{"compound": "PbSbAsO6", "space_group": "P-31c", "method": "DFT (PBEsol)", "CBM effective mass [m_e]": 0.37}
{"compound": "TiSiO4", "space_group": "Cmmm", "method": "DFT (PBEsol)", "CBM effective mass [m_e]": 0.81}
{"compound": "SnPtS4", "space_group": "P2/m", "method": "PBE+D3(BJ)", "CBM effective mass [m_e]": 0.47}
{"compound": "Mg4Ge2SnSiN8", "space_group": "P1", "method": "DFT-LDA", "CBM effective mass [m_e]": 0.27}
{"compound": "Ag2AlGaTe4", "space_group": "I-4", "method": "DFT (PBE)", "CBM effective mass [m_e]": 0.07}
{"compound": "Hf2ZrS4Se2", "space_group": "C2/m", "method": "r2SCAN+D3(BJ)", "remark": "doubtful", "CBM effective mass [m_e]": 0.61}
{"compound": "Mg2CdHg2S2Te3", "space_group": "Cm", "method": "DFT-LDA", "CBM effective mass [m_e]": 0.07}
{"compound": "Cd2AlIn3O8", "space_group": "R-3m", "method": "DFT (PBE)", "CBM effective mass [m_e]": 0.18}
{"compound": "TiGeSi2N4O2", "space_group": "P1", "method": "DFT (PBEsol)", "remark": "doubtful", "CBM effective mass [m_e]": 1.42}
{"compound": "SiGe3N4O2", "space_group": "P1", "method": "PBE+D3(BJ)", "CBM effective mass [m_e]": 0.37}
{"compound": "BaSeS", "space_group": "Cc", "method": "DFT (PBE)", "CBM effective mass [m_e]": 0.31}
{"compound": "Al2CS", "space_group": "R3m", "method": "DFT (PBEsol)", "CBM effective mass [m_e]": 0.32}
{"compound": "Bi3SbS3Te3", "space_group": "Cm", "method": "DFT (PBE)", "CBM effective mass [m_e]": 0.20}
{"compound": "MgSnZn8O10", "space_group": "P-4", "method": "DFT (PBEsol)", "CBM effective mass [m_e]": 0.43}
{"compound": "orthorhombic GeS", "space_group": "Pnma", "system": "isolated sheet, 2 layers", "method": "DFT-LDA", "remark": "doubtful", "CBM effective mass [m_e]": 0.39}
{"compound": "BiSbSe2Te", "space_group": "P2/m", "system": "isolated sheet, 1 layer", "method": "DFT-LDA", "CBM effective mass [m_e]": 0.10}
{"compound": "Zr2GeSiO8", "space_group": "I-4", "method": "DFT (PBE)", "CBM effective mass [m_e]": 1.65}
{"compound": "AuBr", "space_group": "P42/ncm", "method": "r2SCAN+D3(BJ)", "CBM effective mass [m_e]": 0.71}
{"compound": "Sb2Ge3O9", "space_group": "P63/m", "method": "r2SCAN+rVV10", "CBM effective mass [m_e]": 1.08}
{"compound": "4H-PbI2", "space_group": "P63mc", "system": "sheet, 3 layers", "method": "r2SCAN+D3(BJ)", "CBM effective mass [m_e]": 0.27}
{"compound": "CsKTe3", "space_group": "Cmc21", "method": "DFT (PBE)", "CBM effective mass [m_e]": 0.63}
{"compound": "MgZnCd4O6", "space_group": "Cm", "method": "DFT (r2SCAN)", "CBM effective mass [m_e]": 0.14}
{"compound": "Lu4AlGa3O12", "space_group": "R3", "method": "MS2", "CBM effective mass [m_e]": 0.33}
{"compound": "β-ZrNCl", "system": "isolated sheet, 1 layer", "method": "vdW-DF-cx", "CBM effective mass [m_e]": 0.58}
{"compound": "Pb4SSe2Te", "space_group": "C2/m", "method": "DFT (PBE)", "remark": "doubtful", "CBM effective mass [m_e]": 0.12}
{"compound": "Mo3SeS2Te3", "system": "isolated sheet", "method": "DFT (r2SCAN)", "CBM effective mass [m_e]": 0.59}
{"compound": "Sc2TaNbO8", "space_group": "P1", "method": "DFT (PBEsol)", "CBM effective mass [m_e]": 1.42}
{"compound": "Bi2Se2IBr", "space_group": "Pmn21", "method": "DFT (r2SCAN)", "CBM effective mass [m_e]": 0.35}
{"compound": "Rb2KAsCl5F", "space_group": "I4mm", "method": "DFT (PBEsol)", "CBM effective mass [m_e]": 0.87}
{"compound": "Ga6P5As", "space_group": "C2", "method": "DFT (PBEsol)", "CBM effective mass [m_e]": 0.09}
{"compound": "alpha-Hg2MoO4", "space_group": "C2/c", "system": "isolated sheet, 2 layers", "method": "DFT-LDA", "CBM effective mass [m_e]": 0.50}
{"compound": "Sn4Se5S3", "space_group": "Cm", "method": "PBE+D3(BJ)", "remark": "doubtful", "CBM effective mass [m_e]": 0.41}